DFT results

amorphous InGaZnO4 (a-InGaZnO4), Ga atom (bonded to 5 O; 3.57 Å from the defect) at interstitial H (charge -1; as H on metal; nearest metals Ga at 1.9 Å, In at 1.9 Å, Ga at 3.2 Å, Ga at 3.2 Å and Ga at 3.4 Å)
functional: DFT-r2SCAN
remark: not checked against measurements; a learned potential made the glass; usually not the lowest form at this charge; includes a lasting rearrangement of the glass; without the cell's charged background, about 0.2 eV higher per unit of positive charge; with the core hole its sign may differ
Ga 1s binding energy shift in the initial-state approximation, relative to the Ga mean in the pristine film: -0.12 eV
initial-state Ga 1s core-level binding energy shift relative to the same atom in the defect-free structure: -0.03 eV